First-principles data

| Compound | Symmetry | Case | Method | Result |
|---|---|---|---|---|
| rhombohedral AlF<sub>3</sub> | - | Al 2p3/2 | HSE | binding energy relative to the valence band maximum 70.44 eV |
| Ca<sub>3</sub>Ga<sub>2</sub>N<sub>4</sub> | C2/c | mobile electrons | HSE06 with spin–orbit coupling | thermopower at 300 K for a doping level of 1e+18 cm⁻³ -327 μV/K; thermopower at 300 K for a doping level of 1e+19 cm⁻³ -146 μV/K; thermopower at 300 K for a doping level of 1e+20 cm⁻³ -46 μV/K |